Computed values

1. cubic Cs2TlYF6 (Fm-3m, cubic): DFT (r2SCAN) occupation n_5p per Cs atom 5.9, occupied Cs 5p band centre relative to the VBM -6.88 eV, occupation n_6s per Tl atom 1.8, occupied Tl 6s band centre relative to the VBM -1.95 eV, occupation n_6p per Tl atom 0.5, occupied Tl 6p band centre relative to the VBM -3.69 eV
2. monoclinic Rh8PdPt2 (C2/m, monoclinic): DFT (r2SCAN) occupation n_4d per Rh atom 8.2, barycentre of the filled part of the Rh 4d band referenced to the Fermi energy -2.98 eV, occupation n_4d per Pd atom 9.1, barycentre of the filled part of the Pd 4d band referenced to the Fermi energy -3.52 eV, occupation n_5d per Pt atom 8.8, barycentre of the filled part of the Pt 5d band referenced to the Fermi energy -3.97 eV
3. MnRhAs (P-62m): DFT (r2SCAN) occupation n_3d per Mn atom 5.5, barycentre of the filled part of the Mn 3d band referenced to the Fermi energy -3.30 eV, occupation n_4d per Rh atom 8.3, barycentre of the filled part of the Rh 4d band referenced to the Fermi energy -3.16 eV, occupation n_4s per As atom 1.6, barycentre of the filled part of the As 4s band referenced to the Fermi energy -12.66 eV
4. hexagonal LaMn2Al9 (P6/mmm, hexagonal): DFT (r2SCAN) occupation n_3p per Al atom 2.1, barycentre of the filled part of the Al 3p band referenced to the Fermi energy -3.40 eV
5. tetragonal LaRuAsO (P4/nmm, tetragonal): DFT (r2SCAN) occupation n_4s per As atom 1.6, barycentre of the filled part of the As 4s band referenced to the Fermi energy -11.57 eV, occupation n_4p per As atom 3.4, barycentre of the filled part of the As 4p band referenced to the Fermi energy -3.83 eV, occupation n_2p per O atom 4.7, barycentre of the filled part of the O 2p band referenced to the Fermi energy -3.97 eV
6. monoclinic SrCuMnTe3 (P21/m, monoclinic): r2SCAN+rVV10 occupation n_3d per Cu atom 9.8, barycentre of the filled part of the Cu 3d band referenced to the Fermi energy -2.53 eV, occupation n_3d per Mn atom 5.4, barycentre of the filled part of the Mn 3d band referenced to the Fermi energy -3.43 eV, occupation n_5s per Te atom 1.9, barycentre of the filled part of the Te 5s band referenced to the Fermi energy -11.10 eV
7. hexagonal Co2VGe (P63/mmc, hexagonal): DFT (r2SCAN) occupation n_3d per Co atom 7.9, barycentre of the filled part of the Co 3d band referenced to the Fermi energy -2.35 eV, occupation n_3d per V atom 3.9, barycentre of the filled part of the V 3d band referenced to the Fermi energy -2.11 eV, occupation n_4s per Ge atom 1.4, barycentre of the filled part of the Ge 4s band referenced to the Fermi energy -9.97 eV
8. hexagonal Sc3Cu4Ge2 (P-62m, hexagonal): DFT (r2SCAN) occupation n_3d per Sc atom 1.9, barycentre of the filled part of the Sc 3d band referenced to the Fermi energy -1.96 eV, occupation n_3d per Cu atom 9.7, barycentre of the filled part of the Cu 3d band referenced to the Fermi energy -3.09 eV, occupation n_4s per Ge atom 1.4, barycentre of the filled part of the Ge 4s band referenced to the Fermi energy -8.84 eV
9. orthorhombic Sr2Pd3Sb3 (Immm, orthorhombic): r2SCAN+rVV10 occupation n_4d per Pd atom 9.5, barycentre of the filled part of the Pd 4d band referenced to the Fermi energy -3.01 eV, occupation n_5s per Sb atom 1.6, barycentre of the filled part of the Sb 5s band referenced to the Fermi energy -9.75 eV, occupation n_5p per Sb atom 3.9, barycentre of the filled part of the Sb 5p band referenced to the Fermi energy -3.11 eV
10. Tl2CdCl2F2 (I4/mmm): DFT (r2SCAN) occupation n_6s per Tl atom 1.9, occupied Tl 6s band centre relative to the VBM -2.80 eV, occupation n_6p per Tl atom 0.5, occupied Tl 6p band centre relative to the VBM -2.56 eV, occupation n_4d per Cd atom 10, occupied Cd 4d band centre relative to the VBM -6.68 eV
11. monoclinic C12H14CdI2N2 (C2/c, monoclinic): r2SCAN+rVV10 occupation n_2p per N atom 4.1, occupied N 2p band centre relative to the VBM -6.11 eV, occupation n_1s per H atom 0.6, occupied H 1s band centre relative to the VBM -5.92 eV, occupation n_4d per Cd atom 10, occupied Cd 4d band centre relative to the VBM -7.57 eV
12. tetragonal Ni2RuInC (P4/mmm, tetragonal): DFT (r2SCAN) occupation n_5p per In atom 2.2, barycentre of the filled part of the In 5p band referenced to the Fermi energy -4.11 eV, occupation n_2p per C atom 3.4, barycentre of the filled part of the C 2p band referenced to the Fermi energy -5.81 eV
13. monoclinic C10H8Cl2HgN2S2 (C2/c, monoclinic): r2SCAN+rVV10 occupation n_2p per C atom 2.8, occupied C 2p band centre relative to the VBM -4.77 eV, occupation n_3p per S atom 3.8, occupied S 3p band centre relative to the VBM -2.73 eV, occupation n_3p per Cl atom 5.6, occupied Cl 3p band centre relative to the VBM -1.31 eV
14. orthorhombic Ti2TaCo3 (Imma, orthorhombic): DFT (r2SCAN) occupation n_3d per Ti atom 2.9, barycentre of the filled part of the Ti 3d band referenced to the Fermi energy -2.28 eV, occupation n_5d per Ta atom 4.2, barycentre of the filled part of the Ta 5d band referenced to the Fermi energy -2.71 eV, occupation n_3d per Co atom 7.7, barycentre of the filled part of the Co 3d band referenced to the Fermi energy -2.69 eV
15. monoclinic Cs2AcUS4 (P2/m, monoclinic): r2SCAN+rVV10 occupation n_5p per Cs atom 5.9, occupied Cs 5p band centre relative to the VBM -10.17 eV, occupation n_6d per Ac atom 1.8, occupation n_5f per Ac atom 0.4, occupied Ac 5f band centre relative to the VBM -3.37 eV, occupation n_6d per U atom 1.9
16. In7Te (Fm-3m): DFT (r2SCAN) occupation n_5p per Te atom 4.1, barycentre of the filled part of the Te 5p band referenced to the Fermi energy -3.06 eV
17. C10H6N6O3 (P-1): r2SCAN+rVV10 occupation n_2p per N atom 2.7, occupied N 2p band centre relative to the VBM -5.49 eV
18. monoclinic Na3CeTh2Te6 (C2/m, monoclinic): r2SCAN+rVV10 occupation n_5s per Te atom 1.7, barycentre of the filled part of the Te 5s band referenced to the Fermi energy -11.88 eV, occupation n_5p per Te atom 4.6, barycentre of the filled part of the Te 5p band referenced to the Fermi energy -3.51 eV
19. YAgAs2 (Pnma): DFT (r2SCAN) occupation n_4d per Y atom 2.1, occupation n_4d per Ag atom 9.8, barycentre of the filled part of the Ag 4d band referenced to the Fermi energy -4.77 eV, occupation n_4s per As atom 1.6, barycentre of the filled part of the As 4s band referenced to the Fermi energy -10.86 eV, occupation n_4p per As atom 3.7
20. cubic Cr23C6 (Fm-3m, cubic): DFT (r2SCAN) occupation n_3d per Cr atom 5.0, barycentre of the filled part of the Cr 3d band referenced to the Fermi energy -2.36 eV, occupation n_2p per C atom 3.4, barycentre of the filled part of the C 2p band referenced to the Fermi energy -4.90 eV
21. monoclinic Cs2KU2Si4O14 (P2/m, monoclinic): r2SCAN+U occupation n_5f per U atom 2.6, occupied U 5f band centre relative to the VBM -1.91 eV, occupation n_3p per Si atom 0.9, occupied Si 3p band centre relative to the VBM -6.71 eV, occupation n_2p per O atom 5.0, occupied O 2p band centre relative to the VBM -4.64 eV
22. monoclinic VO2Te (C2/m, monoclinic): r2SCAN+U+rVV10 occupation n_3d per V atom 2.9, barycentre of the filled part of the V 3d band referenced to the Fermi energy -4.07 eV, occupation n_2p per O atom 4.9, barycentre of the filled part of the O 2p band referenced to the Fermi energy -4.48 eV, occupation n_5s per Te atom 1.9, barycentre of the filled part of the Te 5s band referenced to the Fermi energy -11.12 eV
23. TlAuCl3 (C2/m): r2SCAN+rVV10 occupation n_6s per Tl atom 2.0, occupied Tl 6s band centre relative to the VBM -3.44 eV, occupation n_6p per Tl atom 0.7, occupation n_5d per Au atom 9.3, occupied Au 5d band centre relative to the VBM -3.06 eV, occupation n_3p per Cl atom 5.4
24. La12Sn5S28 (P1): r2SCAN+rVV10 occupation n_3p per S atom 4.7, occupied S 3p band centre relative to the VBM -1.88 eV
25. monoclinic LaBiS3 (P21/m, monoclinic): r2SCAN+rVV10 occupation n_3p per S atom 4.7, occupied S 3p band centre relative to the VBM -2.17 eV
26. monoclinic Ba2SiSe4 (P21/m, monoclinic): r2SCAN+rVV10 occupation n_5p per Ba atom 6.0, occupied Ba 5p band centre relative to the VBM -12.42 eV, occupation n_3p per Si atom 2.3, occupation n_4p per Se atom 5.0, occupied Se 4p band centre relative to the VBM -1.75 eV
27. TiMoSn (I4/mmm): DFT (r2SCAN) occupation n_5p per Sn atom 2.8, barycentre of the filled part of the Sn 5p band referenced to the Fermi energy -3.15 eV
28. antiperovskite Ho3InN: DFT (r2SCAN) occupation n_2p per N atom 4.1, barycentre of the filled part of the N 2p band referenced to the Fermi energy -4.10 eV
29. trigonal MnPtTeO6 (P-31c, trigonal): r2SCAN+U occupation n_5p per Te atom 1.2, occupied Te 5p band centre relative to the VBM -6.39 eV, occupation n_2p per O atom 5.0, occupied O 2p band centre relative to the VBM -3.73 eV
30. Y2Zr2O7 (Fd-3m): DFT (r2SCAN) occupation n_4d per Y atom 1.1, occupied Y 4d band centre relative to the VBM -2.52 eV, occupation n_4d per Zr atom 1.7, occupied Zr 4d band centre relative to the VBM -3.08 eV, occupation n_2p per O atom 4.9, occupied O 2p band centre relative to the VBM -1.93 eV
31. orthorhombic Ti2Ru3Si (Cmmm, orthorhombic): DFT (r2SCAN) occupation n_3d per Ti atom 2.7, barycentre of the filled part of the Ti 3d band referenced to the Fermi energy -2.93 eV, occupation n_4d per Ru atom 7.4, barycentre of the filled part of the Ru 4d band referenced to the Fermi energy -3.12 eV, occupation n_3p per Si atom 2.8, barycentre of the filled part of the Si 3p band referenced to the Fermi energy -4.70 eV
32. double perovskite barium nickel tungstate: r2SCAN+U occupation n_5p per Ba atom 5.9, occupied Ba 5p band centre relative to the VBM -10.13 eV, occupation n_3d per Ni atom 8.2, occupied Ni 3d band centre relative to the VBM -2.53 eV, occupation n_5d per W atom 3.1, occupied W 5d band centre relative to the VBM -3.86 eV